{"formula": "cubic Laves phase Co2Sc", "case": "Sc_Co×, 24-atom host supercell", "xc": "r²SCAN", "density of states within about 0.4 eV of the Fermi level [states/eV per atom]": 0.829, "spin polarisation near the Fermi level [%]": -36.68, "net spin moment of the cell [μB]": 14.73, "largest spin moment on one atom [μB]": 1.574}
{"formula": "triclinic Al3GaS2Se2Te2", "sg": "P1", "xc": "r²SCAN", "median energy of the optical transitions [eV]": 5.892, "energy of mixing from Ga2SeSTe and Al2SeSTe in the Cc structure [meV/atom]": 4.323}
{"formula": "orthorhombic CaYZn10", "sg": "Pmmm", "xc": "r²SCAN", "lattice constant a [Å]": 4.148, "lattice constant b [Å]": 5.288, "lattice constant c [Å]": 9.195}
{"formula": "tetragonal copper iron selenide", "sg": "P-42m", "case": "Mg_Cu (6-fold site), 1 of 8 replaced", "xc": "r²SCAN", "remark": "doubtful", "net spin moment of the cell [μB]": 0.913}
{"formula": "La3IrPd2Sn3", "sg": "P-62m", "case": "(10-10) surface, 13.1 Å film", "xc": "r²SCAN", "work function [eV]": 2.60}
{"formula": "monoclinic Mo2S5Se5W3", "sg": "Cm", "case": "Vac_S× (site 1 of 5), 30-atom host supercell", "xc": "rVV10", "calculated widest gap near the Fermi level [eV]": 0.572, "calculated gap between filled and empty levels [eV]": 0.572}
{"formula": "tetragonal Au4BiPd3", "sg": "I4/mmm", "case": "Vac_Pd× (next to 8 Au and 4 Bi), 32-atom host supercell", "xc": "HSE", "density of states within about 0.4 eV of the Fermi level [states/eV per atom]": 0.327}
{"formula": "cubic AtH4N(110) slab", "sg": "P-43m", "case": "t_film = 6.2 Å", "xc": "HISS", "electron affinity [eV]": 2.11}
{"formula": "Mn2TiS4", "sg": "C2/m", "case": "(010) surface, 8.2 Å film", "xc": "r²SCAN", "magnetic moment [μB per atom]": 1.26}
{"formula": "cubic OScZr3", "sg": "Pm-3m", "case": "Ti_Sc, 1 of 8 replaced", "xc": "r²SCAN+SOC", "density of states within about 0.4 eV of the Fermi level [states/eV per atom]": 0.876}
{"formula": "LaPdCuGa", "sg": "R3m", "case": "(11-20) surface, 8.7 Å film", "xc": "r²SCAN", "mean distance to the nearest neighbour [Å]": 2.639, "distance between the film's outermost nuclei [Å]": 6.381, "shortest distance between two atoms [Å]": 2.499}
{"formula": "3R-tantalum diselenide", "sg": "R3m", "xc": "rVV10", "density of states within about 0.4 eV of the Fermi level [states/eV per atom]": 0.677}
{"formula": "tetragonal InPt2U2", "sg": "P42/mnm", "xc": "DFT-LDA", "density of states within about 0.4 eV of the Fermi level [states/eV per atom]": 2.244, "spin polarisation near the Fermi level [%]": 41.37, "largest spin moment on one atom [μB]": 1.408}
{"formula": "orthorhombic Ge4Sc3", "sg": "Cmcm", "case": "Vac_Ge× (next to 3 Ge and 6 Sc), Sc-rich environment, 42 atoms per supercell", "xc": "r²SCAN", "formation energy [eV]": 0.01}
{"formula": "Fe2Pd5", "sg": "C2/c", "xc": "GGA-PBEsol", "volume [Å³ per atom]": 13.9}
{"formula": "monoclinic Ag2Rb2Se4Th", "sg": "C2/m", "case": "Sb_Se (4-fold site), x_Sb = 12.5%", "xc": "GGA-PBEsol", "remark": "doubtful", "net spin moment of the cell [μB]": 0.255, "largest spin moment on one atom [μB]": 0.067}
{"formula": "trigonal BaPd2Sb2Zr(11-20) slab", "sg": "P-3m1", "case": "t_film = 9.1 Å", "xc": "optPBE-vdW", "density of states within about 0.2 eV of the Fermi level [states/eV per atom]": 0.407}
{"formula": "monoclinic CGe5Si2", "sg": "Cm", "case": "Si_C×, 32-atom host supercell", "xc": "HSE", "density of states within about 0.4 eV of the Fermi level [states/eV per atom]": 0.012}
{"formula": "rhombohedral BI12Zr6", "sg": "R-3", "case": "Zr_I× (3-fold site), 38-atom host supercell", "xc": "r²SCAN", "mean outward shift of the defect site's first shell of neighbours [Å]": -0.126, "largest shift of a host atom [Å]": 0.238}
{"formula": "tetragonal AlPtY2", "sg": "P4/mmm", "case": "Pt_Al×, vs. pure elements, 32 atoms/cell", "xc": "PET-OMAD-S (machine-learned potential)", "formation energy [eV]": -1.31}
{"formula": "orthorhombic AlY2(001) slab", "sg": "Pnma", "case": "t_film = 4.7 Å", "xc": "r²SCAN", "work function [eV]": 3.10}
{"formula": "monoclinic CdCl2FK", "sg": "P21/m", "case": "Vac_Cd×, 30-atom host supercell", "xc": "HSE", "calculated widest gap near the Fermi level [eV]": 4.013, "calculated gap between filled and empty levels [eV]": 4.013}
{"formula": "trigonal As2SSc3(10-10) slab", "sg": "P-3m1", "case": "t_film = 9.8 Å", "xc": "GGA-PBEsol", "work function [eV]": 3.79}
{"formula": "hexagonal C7Mo5W2", "sg": "P-6m2", "xc": "SevenNet-l3i5 (machine-learned potential)", "formation energy [eV per atom]": -0.20}